Calculated properties

PdSnTe3 (space group P21/m) by r2SCAN+rVV10 -> electric field gradient Vzz at Pd 1.88 ×10²¹ V/m², quadrupole asymmetry parameter for palladium 0.33, magnitude of the Pd quadrupole coupling constant 30.1 MHz, highest pure quadrupole resonance frequency of palladium 8.84 MHz, electric field gradient Vzz at Sn 3.56 ×10²¹ V/m², quadrupole asymmetry parameter for tin 0.60
Bi2WO4(TeO3)2 (space group C2/c) by r2SCAN+rVV10 -> electric field gradient Vzz at Bi -19.3 ×10²¹ V/m², quadrupole asymmetry parameter for bismuth 0.44, magnitude of the Bi quadrupole coupling constant 196 MHz, highest pure quadrupole resonance frequency of bismuth 32.2 MHz, electric field gradient Vzz at W -21.3 ×10²¹ V/m², quadrupole asymmetry parameter for tungsten 0.74
SrCa19 (space group P4/mmm) by DFT (r2SCAN) -> electric field gradient Vzz at Sr 0.20 ×10²¹ V/m², quadrupole asymmetry parameter for strontium 0.00, magnitude of the Sr quadrupole coupling constant 1.49 MHz, highest pure quadrupole resonance frequency of strontium 0.248 MHz
Y3Ir2PtIn3 (space group P-62m) by DFT (r2SCAN) -> electric field gradient Vzz at Y -3.59 ×10²¹ V/m², quadrupole asymmetry parameter for yttrium 0.83, electric field gradient Vzz at In 2.69 ×10²¹ V/m², quadrupole asymmetry parameter for indium 0.74, magnitude of the In quadrupole coupling constant 50.2 MHz, highest pure quadrupole resonance frequency of indium 7.98 MHz
C12H24N3O12Sm (space group R3) by r2SCAN+rVV10 -> electric field gradient Vzz at N -7.57 ×10²¹ V/m², quadrupole asymmetry parameter for nitrogen 0.32, magnitude of the N quadrupole coupling constant 3.74 MHz, highest pure quadrupole resonance frequency of nitrogen 3.11 MHz
C18H10N2O (space group P-1) by r2SCAN+rVV10 -> electric field gradient Vzz at O 15.1 ×10²¹ V/m², quadrupole asymmetry parameter for oxygen 0.18, magnitude of the O quadrupole coupling constant 9.36 MHz, highest pure quadrupole resonance frequency of oxygen 2.79 MHz
LiSrPO4 (lithium strontium orthophosphate) (space group P61) by DFT (r2SCAN) -> electric field gradient Vzz at Li -0.116 ×10²¹ V/m², quadrupole asymmetry parameter for lithium 0.53, magnitude of the Li quadrupole coupling constant 0.113 MHz, highest pure quadrupole resonance frequency of lithium 0.059 MHz, electric field gradient Vzz at Sr -5.44 ×10²¹ V/m², quadrupole asymmetry parameter for strontium 0.94
HfZrCo (space group Ima2) by DFT (r2SCAN) -> electric field gradient Vzz at Hf 20.9 ×10²¹ V/m², quadrupole asymmetry parameter for hafnium 0.91, magnitude of the Hf quadrupole coupling constant 1706 MHz, highest pure quadrupole resonance frequency of hafnium 333 MHz, electric field gradient Vzz at Zr 8.90 ×10²¹ V/m², quadrupole asymmetry parameter for zirconium 0.67
SrMg2MnN4 (space group Pmn21) by DFT (r2SCAN) -> electric field gradient Vzz at Sr 4.55 ×10²¹ V/m², quadrupole asymmetry parameter for strontium 0.26, magnitude of the Sr quadrupole coupling constant 33.6 MHz, highest pure quadrupole resonance frequency of strontium 5.57 MHz, electric field gradient Vzz at Mg 1.19 ×10²¹ V/m², quadrupole asymmetry parameter for magnesium 0.47
SrMg2Ga4 (space group Immm) by DFT (r2SCAN) -> electric field gradient Vzz at Sr 1.14 ×10²¹ V/m², quadrupole asymmetry parameter for strontium 0.21, magnitude of the Sr quadrupole coupling constant 8.37 MHz, highest pure quadrupole resonance frequency of strontium 1.39 MHz, electric field gradient Vzz at Mg -1.38 ×10²¹ V/m², quadrupole asymmetry parameter for magnesium 0.57
Tl2ScGaI6 (space group R3) by r2SCAN+rVV10 -> electric field gradient Vzz at Sc 0.159 ×10²¹ V/m², quadrupole asymmetry parameter for scandium 0.00, magnitude of the Sc quadrupole coupling constant 0.844 MHz, highest pure quadrupole resonance frequency of scandium 0.181 MHz, electric field gradient Vzz at Ga 0.60 ×10²¹ V/m², quadrupole asymmetry parameter for gallium 0.00
K2Pb2TeSe2 (space group C2/m) by r2SCAN+rVV10 -> electric field gradient Vzz at Te 30.3 ×10²¹ V/m², quadrupole asymmetry parameter for tellurium 0.11, electric field gradient Vzz at Se 7.71 ×10²¹ V/m², quadrupole asymmetry parameter for selenium 0.09
Sb3O4F (space group Cc) by r2SCAN+rVV10 -> electric field gradient Vzz at F 9.06 ×10²¹ V/m², quadrupole asymmetry parameter for fluorine 0.20
La2YMg2 (space group Cmmm) by DFT (r2SCAN) -> electric field gradient Vzz at La 9.46 ×10²¹ V/m², quadrupole asymmetry parameter for lanthanum 0.94, magnitude of the La quadrupole coupling constant 47.1 MHz, highest pure quadrupole resonance frequency of lanthanum 9.14 MHz, electric field gradient Vzz at Y 3.19 ×10²¹ V/m², quadrupole asymmetry parameter for yttrium 0.14
ErRu2Ge2 (space group I4/mmm) by DFT (r2SCAN) -> electric field gradient Vzz at Ru 4.49 ×10²¹ V/m², quadrupole asymmetry parameter for ruthenium 0.00, magnitude of the Ru quadrupole coupling constant 50.0 MHz, highest pure quadrupole resonance frequency of ruthenium 15.0 MHz, electric field gradient Vzz at Ge 6.34 ×10²¹ V/m², quadrupole asymmetry parameter for germanium 0.00
K2UZrS6 (space group P21/c) by r2SCAN+rVV10 -> electric field gradient Vzz at K 0.64 ×10²¹ V/m², quadrupole asymmetry parameter for potassium 0.79, magnitude of the K quadrupole coupling constant 0.937 MHz, highest pure quadrupole resonance frequency of potassium 0.515 MHz, electric field gradient Vzz at Zr 0.134 ×10²¹ V/m², quadrupole asymmetry parameter for zirconium 0.73
PdAgZn4 (space group C2/m) by DFT (r2SCAN) -> electric field gradient Vzz at Pd -1.10 ×10²¹ V/m², quadrupole asymmetry parameter for palladium 0.68, magnitude of the Pd quadrupole coupling constant 17.5 MHz, highest pure quadrupole resonance frequency of palladium 4.88 MHz, electric field gradient Vzz at Ag 3.67 ×10²¹ V/m², quadrupole asymmetry parameter for silver 0.39
LaZrAl4 (space group F-43m) by DFT (r2SCAN) -> electric field gradient Vzz at La 0.00 ×10²¹ V/m², electric field gradient Vzz at Zr 0.00 ×10²¹ V/m², electric field gradient Vzz at Al 0.97 ×10²¹ V/m², quadrupole asymmetry parameter for aluminum 0.00, magnitude of the Al quadrupole coupling constant 3.44 MHz, highest pure quadrupole resonance frequency of aluminum 1.03 MHz
YTh2B6C3 (space group P6/mmm) by DFT (r2SCAN) -> electric field gradient Vzz at Y -2.45 ×10²¹ V/m², quadrupole asymmetry parameter for yttrium 0.00, electric field gradient Vzz at Th -16.6 ×10²¹ V/m², quadrupole asymmetry parameter for thorium 0.00, magnitude of the Th quadrupole coupling constant 1250 MHz, highest pure quadrupole resonance frequency of thorium 375 MHz
Ba(O2)3 (space group C2/c) by DFT (r2SCAN) -> electric field gradient Vzz at Ba -11.6 ×10²¹ V/m², quadrupole asymmetry parameter for barium 0.40, magnitude of the Ba quadrupole coupling constant 66.4 MHz, highest pure quadrupole resonance frequency of barium 34.1 MHz
KPuP2S7 (space group P21/c) by DFT (r2SCAN) -> electric field gradient Vzz at K 0.31 ×10²¹ V/m², quadrupole asymmetry parameter for potassium 0.55, magnitude of the K quadrupole coupling constant 0.453 MHz, highest pure quadrupole resonance frequency of potassium 0.238 MHz
RbLaMo2O8 (space group P4/nnc) by DFT (r2SCAN) -> electric field gradient Vzz at O 2.36 ×10²¹ V/m², quadrupole asymmetry parameter for oxygen 0.75, magnitude of the O quadrupole coupling constant 1.46 MHz, highest pure quadrupole resonance frequency of oxygen 0.403 MHz
Cu2Cr2O7 (cuprous dichromate) (space group Fdd2) by r2SCAN+U -> electric field gradient Vzz at Cu -12.5 ×10²¹ V/m², quadrupole asymmetry parameter for copper 0.24, magnitude of the Cu quadrupole coupling constant 66.3 MHz, highest pure quadrupole resonance frequency of copper 33.4 MHz, electric field gradient Vzz at Cr -4.79 ×10²¹ V/m², quadrupole asymmetry parameter for chromium 0.78
Ni(NO3)2 (nickelous nitrate) (space group Pa-3) by r2SCAN+U -> electric field gradient Vzz at Ni 0.00 ×10²¹ V/m², electric field gradient Vzz at N -1.04 ×10²¹ V/m², quadrupole asymmetry parameter for nitrogen 0.00, magnitude of the N quadrupole coupling constant 0.514 MHz, highest pure quadrupole resonance frequency of nitrogen 0.385 MHz, electric field gradient Vzz at O 21.6 ×10²¹ V/m²